Calculations on the (001) Ca3Cu4Sn4 surface (space group Immm, orthorhombic) with r²SCAN yield a surface energy of 0.8 J m⁻².
With r²SCAN, we obtain for a (061) slab of molybdenum diphosphide (MoP2) (space group Cmc2_1, orthorhombic) a surface energy of 1.7 J m⁻².
Calculations on Ca6Ga7O16 (space group I-43d, cubic) with r²SCAN yield a modulus of rigidity of 41 GPa and a Young's modulus of 108 GPa.
With r²SCAN, we obtain for a neutral oxygen vacancy in HfSnO4 (space group P2/c, monoclinic) (at the O-rich extreme) a ΔEf of 4.8 eV.
Calculations on a neutral indium vacancy in HgIn4Te3 (space group P2/c, monoclinic) with r2SCAN+rVV10 yield a change in net spin moment caused by a single vacancy of 0.00 μ_B.
Calculations on TaBe (space group Cmcm, orthorhombic) with PBEsol yield a compression modulus of 195 GPa.
Calculations on TaMo5 (space group C2/m, monoclinic) with PBEsol yield a magnetic moment per atom of 0.0 μB per atom.
With r²SCAN, we obtain for Ca5Ir (space group Pnma) a calculated energy band gap of 0.0 eV.
With r2SCAN+rVV10, we obtain for Sr3Co(CN)3 (space group P6_3/m, hexagonal) a modulus of rigidity of 29 GPa and a Young's modulus of 75 GPa.
With r²SCAN, we obtain for the (100) BaAg12 surface (space group I4/mmm, tetragonal) (remark: on the BaAg4 side of (100), with the saddle 0.14 eV below the gas) a DFT-r2SCAN reaction barrier for H2O dissociation starting from the free molecule and clean surface of 0.00 eV.
Experimentally, Mo2N (phase not stated) has a work function of 5.33 eV. Calculations on a (10-10) slab of dimolybdenum nitride (Mo2N) (space group P6_3/mmc, hexagonal) with r²SCAN yield a workfunction of 4.7 eV.
Calculations on the (110) Nd3Au3Sb4 surface (space group I-43d, cubic) with r²SCAN yield an Ead (intact CH4, r2SCAN) of -0.27 eV.
Calculations on BaSr2MgSi2O8 (space group P-3m1, trigonal) with G0W0 from r2SCAN yield a calculated fundamental band gap from G₀W₀ of 7.85 eV.
Calculations on the (100) surface of Rh2FeSn (space group I4/mmm) with r²SCAN yield a workfunction of 4.5 eV.
With r2SCAN+rVV10, we obtain for AlTi7N8 (space group Fm-3m, cubic) a volume of 9 A^3/atom.
Calculations on Sc9In3O2 (space group P-3m1, trigonal) with r²SCAN yield a magnetic moment per atom of 0.3 μB per atom.
With r²SCAN, we obtain for La18Mn8GaSb36 (space group C2) a volume of 30 A^3/atom.
With r2SCAN+rVV10, we obtain for SrPt4P6 (space group C2/c, monoclinic) a compression modulus of 159 GPa.
With r2SCAN+rVV10, we obtain for GeSiS3 (space group P2_1/c, monoclinic) a modulus of rigidity of 14 GPa and a Young's modulus of 34 GPa.
Experiment gives WO3 (P-1) a band gap of 2.6 eV (δ (triclinic), before transition to ε phase near -40 C). With GW (G0W0 from r2SCAN), we obtain for δ-tungsten trioxide (start: r²SCAN) a calculated energy band gap of 3.2 eV.
Calculations on Sn2Te5 (space group P1, triclinic) with HSE06 yield a calculated energy band gap of 0.0 eV.
With r²SCAN, we obtain for Sr18Co12O35 (space group P1, triclinic) a compression modulus of 100 GPa.
With r²SCAN, we obtain for Pr2NbSbO8 (space group I-4m2, tetragonal) (remark: 4f moments left out) a magnetic moment per atom of 0.0 μB per atom.
Calculations on the (001) surface of MnFeCo2 (space group P4/mmm) with r²SCAN yield a surface energy of 2.6 J m⁻².
Calculations on Y2AsS (space group Pnma, orthorhombic) with r²SCAN yield a mass density of 4.98 g cm⁻³, an energy relative to competing phases of 106 meV/atom, a cohesion energy of 5.48 eV atom⁻¹ and a density of states at the Fermi energy of 0.39 per eV per atom.
With HSE06, we obtain for Ti4Ga3C6 (space group P6_3/mmc, hexagonal) a calculated energy band gap of 0.0 eV.
With r²SCAN, we obtain for ordered Sc3Te0.5Se1.5 (space group P2_1/m, monoclinic) a compression modulus of 73 GPa.
Calculations on Ti6PtZn (space group Pm-3) with r²SCAN yield a modulus of rigidity of 58 GPa and a Young's modulus of 154 GPa.
Calculations on Sn2Sb2Se5 (space group P-3m1) with r2SCAN+rVV10 yield a volume of 27 A^3/atom.
Calculations on Pd7InSi2 (space group I4/mmm, tetragonal) (compare: mixture) with PBEsol yield a volume V from the PBE functional revised for solids (PBEsol) of 15.26 A^3/atom and an E_form at the PBEsol level of -0.649 eV atom⁻¹.
Calculations on Ba3Lu2O6 (space group I4/mmm, tetragonal) with r2SCAN+rVV10 yield a magnetic moment per atom of 0.0 μB per atom.
Calculations on titanite-type CaAlSiO4F with r2SCAN+U, scaled to measurement yield a Mn²⁺ emission energy (r2SCAN+U) of 1.97 eV.